PET-OMAD-S (machine-learned potential) gives the (100) surface of BaMgAuGa2 (Imm2) (6.7 Å film) a surface formation energy of 0.76 J/m^2.

DFT (PBEsol) predicts that the (100) face of Ru3CoAl4 (I4/mmm, #139) (8.3 Å thin film) has a D(E) averaged from about 0.2 eV below to about 0.2 eV above E_F of 0.942 states/eV per atom.

DFT (PBEsol) gives the (0001) face of Fe2Co2Al (R-3m, #166) (4.1 Å thin film) a D(E) averaged from about 0.2 eV below to about 0.2 eV above E_F of 0.725 states/eV per atom, an electron spin polarization in an energy window around E_F of -44.25 %, a highest spin moment of any atom of 2.827 Bohr magnetons, a magnetocrystalline anisotropy per atom (positive favours an easy axis over an easy plane) of -0.031 meV atom⁻¹, a magnetocrystalline anisotropy energy per unit film area (positive for an easy axis) of -0.181 mJ/m² and a m_L (most magnetic element) of 0.062 Bohr magnetons.

hybrid DFT (HSE06) predicts that the (111) face of Fe3As (Pm-3m, #221) (6.2 Å thin film) has a calculated band gap of 0.00 eV.

r2SCAN+SOC predicts that In at the vanadium position (In(V)) in CV2 (P-3m1, #164) (site fraction 1/18) (remark: doubtful: it includes the strain energy of another functional's geometry) has a substitutional energy of 3.30 eV.

hybrid DFT (HSE06) gives Sn at the Ge position (Sn(Ge)) (5-fold site) in ThIr2Ge2 (Cmme, #67) (site fraction 1/12) a substitutional energy of 0.92 eV.

BEEF-vdW gives Hf3Pb (Pm-3m, #221) a bulk modulus B_0 of 105 GPa.

DFT (PBEsol) gives V2MoWO10 (P-4, #81) a theoretical density of 4.678 g/cm^3, an average nearest-neighbor distance of 1.731 Å, an a of 6.616 Å, a length of lattice vector c of 4.392 Å and a mean interatomic distance between molybdenum and its 4 nearest neighbouring atoms of 1.776 Å.

HISS gives the (100) face of Zr2PdSi2 (Immm, #71) (5.7 Å thin film) (remark: doubtful: it includes the strain energy of another functional's geometry) a surface formation energy of 2.33 J/m^2.

rVV10 predicts that a neutral V vacancy (site 2 of 2) in VSb2Se4 (C2/m) (28-atom cell, from the pure elements) (remark: doubtful: it relaxed to a cell whose proportions differ from the given one's by over 8%) has an energy of formation of 0.42 eV.

HSE06+D3(BJ) predicts that W at the Ag position (W(Ag)) in AgNCO (P2_1/m, #11) (site fraction 1/8) (remark: doubtful: it includes the strain energy of another functional's geometry) has a substitutional energy of 4.12 eV.

MS0 gives LaRhGeO (P4/nmm) (remark: doubtful: it includes the strain energy of another functional's geometry) a ΔE_f of -2.07 eV atom⁻¹.

vdW-DF3-opt1 gives Pt at the Cu position (Pt(Cu)) in Nb3Mo3CuAl (R3, #146) (site fraction 1/4) (remark: doubtful: it includes the strain energy of another functional's geometry) a substitutional energy of -1.82 eV.

DFT (PBEsol) gives Bi at the Si position (Bi(Si)) (site 1 of 2) in beta-B3Si (site fraction 1/16) a substitutional energy of 2.72 eV.

rVV10 predicts that BaSr5S3I6 (Cm, #8) has a ΔE_f of -2.15 eV atom⁻¹.

DFT (PBEsol) gives the (10-10) surface of LaCoZn (P-62m) (18.2 Å film) an E_vac − E_F of 2.76 eV.

DFT (PBEsol) gives VNbCSn (P-3m1, #164) a D(E) averaged from about 0.4 eV below to about 0.4 eV above E_F of 0.632 states/eV per atom.

rev-vdW-DF2 gives a slab cut parallel to the (100) plane of TaRuRhGe (film thickness ~8 Å) a D(E) averaged from about 0.2 eV below to about 0.2 eV above E_F of 0.733 states/eV per atom.

rVV10 gives a neutral vacant Te site (Va(Te)) (site 2 of 2) in Co3Te4 (R-3m, #166) (28-atom simulation cell) an average outward movement of the atoms coordinating the defect site of 0.136 Å and a max. displacement of host atoms of 0.424 Å.

DFT (PBEsol) predicts that AgGaSO (I212121) has a mean atomic volume of 16.7 Å³/atom.

DFT (LDA) predicts that the (100) face of Cu5Ge (C2/m, #12) (3.8 Å thin film) (remark: doubtful: it includes the strain energy of another functional's geometry) has a surface formation energy of 1.86 J/m^2.

DFT (r2SCAN) predicts that Fe at the Ge position (Fe(Ge)) in cristobalite-type germanium dioxide (P4_12_12, #92) (site fraction 1/8) has an a of 4.984 Å, a length of lattice vector c of 7.171 Å, an average bond length at the dopant site (4 nearest neighbors) of 1.771 Å and an atomic volume change ΔΩ/Ω_0 of 0.603 %.

DFT (r2SCAN) predicts that Lu3NiGa2In2Ge (Amm2, #38) has a mean atomic volume of 19.7 Å³/atom.

DFT (PBEsol) predicts that Ge at the In position (Ge(In)) (site 2 of 3) in In3PAs2 (P2_1, #4) (site fraction 1/12) has a calculated energy separation between the highest filled and lowest empty states of 0.000 eV.